DFT results

Task: estimate the optB86b-vdW result for Hf2N2Se (space group P-3m1).
Answer: ΔEf -1.83 eV/atom

Task: estimate the MS1 result for monoclinic SnThS3 (space group P21/m, #11).
Answer: ΔEf -1.33 eV/atom

Q: What does r2SCAN meta-GGA give for hexagonal ZnPt2La3Mg3 (space group P-62m, #189)?
A: The ΔEf is -0.75 eV/atom.

Task: estimate the PET-OMAD-S (machine-learned potential) result for monoclinic Al3In3As4Sb2 (space group Cm, #8).
Answer: ΔEf -0.21 eV/atom

Q: What does vdW-DF3-opt1 give for tetragonal Au2Ca2STeF2 (space group P4mm, #99)?
A: The ΔEf is -1.93 eV/atom.

Task: estimate the MACE-MPA-0 (machine-learned potential) result for Ce2CoGe (space group P21/m).
Answer: ΔEf -0.49 eV/atom

Task: estimate the r2SCAN meta-GGA result for trigonal Au2CaSe2 (space group P-3m1, #164).
Answer: ΔEf -0.75 eV/atom

Q: What does DFT (PBEsol) give for AmSb (space group R-3m)?
A: The ΔEf is -0.82 eV/atom.